{"compound": "ZrTiCS", "space_group": "P63mc", "method": "r2SCAN", "free-carrier plasma frequency [eV]": 2.89, "√⟨v_F²⟩ [×10⁵ m/s]": 4.46, "electrical resistivity times electron MFP [×10⁻¹⁶ Ω m²]": 29.4, "minimum unscreened plasma frequency [eV]": 2.20, "ħω_p (max) [eV]": 3.18, "ρλ product along the best axis [×10⁻¹⁶ Ω m²]": 24.6}